First-principles data

| crystal | system | theory | r(O–H) (newly formed bond, product) [Å] |
|---|---|---|---|
| hydroxylated (101) face of α-cristobalite (SiO2) bearing 4.9 Q³ silanols per nm² | etch step (*O)SiF3 + H2S(g) → *OH + SiF3(SH)(g) (H2S breaking the last Si-O back bond; once the site has reacted with 2 HF), 1.63 nm² surface cell | r2SCAN+rVV10 | 0.98 |